Calculated properties

Crystal & Functional & Remark & Ta-C separation at the saddle point for the dissociating bond [Å] & TS imaginary mode frequency with a frozen slab (absolute value) [cm^-1] & q$_{Bader}$(ads) at the TS [e] & E$_{ZPE}$(TS) − E$_{ZPE}$(IS) [eV] \\
\hline
elementary step Ta(CH$_3$)$_2$Cl$_2$(ad) → Ta(CH$_3$)Cl$_2$(ad) + CH$_3$(ad) on ε-TaN(10$\bar{1}$1) terminated by N atoms & rev-vdW-DF2 & an earlier saddle may be higher & 3.09 & 78 & -0.51 & -0.08 \\